Simulation summary

Calculations on Y2VO5 (yttrium vanadium oxide) [C2/c, No. 15] with HSE06, on the structure from r²SCAN+U yield an electronic permittivity of 3.79.
Calculations on hexagonal YGaO3 [P6_3cm, No. 185] with r²SCANh yield an electronic permittivity of 3.74, a lowest optical vibration at Γ of 104 cm⁻¹ and a highest vibration at Γ, with the longitudinal shift of 742 cm⁻¹.
With r²SCANh, we obtain for PbTeO3 [P41] an electronic permittivity of 4.66, a lowest optical vibration at Γ of 36 cm⁻¹ and a highest vibration at Γ, with the longitudinal shift of 784 cm⁻¹.
Calculations on TmAl3C3 (thulium aluminum carbide) [P6_3/mmc, No. 194] with HSE06 hybrid DFT yield an electronic permittivity of 9.07, a lowest optical vibration at Γ of 40 cm⁻¹ and a highest vibration at Γ, with the longitudinal shift of 859 cm⁻¹.
With r2SCAN meta-GGA, we obtain for Cd3BeS4 (cadmium beryllium sulfide) [I-42m, No. 121] an electronic permittivity of 5.43, a lowest optical vibration at Γ of 63 cm⁻¹, a highest vibration at Γ, with the longitudinal shift of 518 cm⁻¹ and a mean frequency of the polar vibrations of 201 cm⁻¹.
With r²SCAN0, we obtain for SrCd3O4 (strontium cadmium oxide) [Cmmm, No. 65] an electronic permittivity of 4.35, a lowest optical vibration at Γ of 92 cm⁻¹ and a highest vibration at Γ, with the longitudinal shift of 512 cm⁻¹.
Calculations on Pr2Zr2O7 [Fd-3m] with r²SCANh yield an electronic permittivity of 4.23, a lowest optical vibration at Γ of 48 cm⁻¹ and a highest vibration at Γ, with the longitudinal shift of 755 cm⁻¹.
Calculations on orthorhombic strontium zirconium oxide [Pnma, No. 62] with r²SCANh yield an electronic permittivity of 4.05, a lowest optical vibration at Γ of 96 cm⁻¹ and a highest vibration at Γ, with the longitudinal shift of 800 cm⁻¹.
With B3LYP, we obtain for zinc(II) oxide (ZnO) an electronic permittivity of 3.83, a lowest optical vibration at Γ of 102 cm⁻¹ and a highest vibration at Γ, with the longitudinal shift of 569 cm⁻¹. As measured, ZnO (P63mc) has an electronic permittivity of 3.7.
With r2SCAN meta-GGA, we obtain for Ga2Te3 [Cc] an electronic permittivity of 9.63, a lowest optical vibration at Γ of 41 cm⁻¹, a highest vibration at Γ, with the longitudinal shift of 240 cm⁻¹ and a mean frequency of the polar vibrations of 84 cm⁻¹.
With HSE06, on the structure from r²SCAN+U, we obtain for ZnMnTi2O6 (zinc manganese titanium oxide) [R3, No. 146] an electronic permittivity of 4.97.
Calculations on BGGSe (BaGa2GeSe6) [P1, No. 1] with r²SCANh yield an electronic permittivity of 6.07, a lowest optical vibration at Γ of 45 cm⁻¹ and a highest vibration at Γ, with the longitudinal shift of 307 cm⁻¹.
Calculations on AgReO4 [I41/a] with r2SCAN meta-GGA yield an electronic permittivity of 4.28, a lowest optical vibration at Γ of 64 cm⁻¹ and a highest vibration at Γ, with the longitudinal shift of 953 cm⁻¹.
With r²SCANh, we obtain for Cd2SnO4 [Pbam] an electronic permittivity of 4.39, a lowest optical vibration at Γ of 78 cm⁻¹ and a highest vibration at Γ, with the longitudinal shift of 628 cm⁻¹.
Calculations on cadmium cyanamide (CdCN2) [R-3m, No. 166] with HSEsol yield an electronic permittivity of 4.05, a lowest optical vibration at Γ of 193 cm⁻¹ and a highest vibration at Γ, with the longitudinal shift of 2276 cm⁻¹.
Calculations on LaZrSbO6 [P312, No. 149] with PBE0 yield an electronic permittivity of 3.65, a lowest optical vibration at Γ of 103 cm⁻¹ and a highest vibration at Γ, with the longitudinal shift of 706 cm⁻¹.
Calculations on NaBiTe2 [Fd-3m] with r2SCAN meta-GGA yield an electronic permittivity of 12.02.
With r2SCAN meta-GGA, we obtain for Mg3Nb6O11 [P-3m1] an electronic permittivity of 6.80, a lowest optical vibration at Γ of 151 cm⁻¹ and a highest vibration at Γ, with the longitudinal shift of 731 cm⁻¹.
Calculations on Sc7V9O24 (scandium vanadium oxide) [P1, No. 1] with HSE06, on the structure from r²SCAN+U yield an electronic permittivity of 4.49.
With r²SCANh, we obtain for BaSc2(TeO3)4 [P-1, No. 2] an electronic permittivity of 3.51, a lowest optical vibration at Γ of -19 cm⁻¹ and a highest vibration at Γ, with the longitudinal shift of 838 cm⁻¹.
With r²SCAN0, we obtain for Al2Ge2O7 [C2/c, No. 15] an electronic permittivity of 2.77, a lowest optical vibration at Γ of 107 cm⁻¹ and a highest vibration at Γ, with the longitudinal shift of 1075 cm⁻¹.
Calculations on Mg3MoN4 (magnesium molybdenum nitride) [Pmn2_1, No. 31] with r2SCAN meta-GGA yield an electronic permittivity of 4.88, a lowest optical vibration at Γ of 150 cm⁻¹, a highest vibration at Γ, with the longitudinal shift of 882 cm⁻¹ and a mean frequency of the polar vibrations of 429 cm⁻¹.
With r2SCAN meta-GGA, we obtain for Cs3Tl(SO4)2 [P-3m1, No. 164] an electronic permittivity of 2.69 and a highest vibration at Γ, with the longitudinal shift of 1208 cm⁻¹.
Calculations on ordered Mg0.5Zn0.5S [P-4m2, No. 115] with r2SCAN meta-GGA yield an electronic permittivity of 4.54.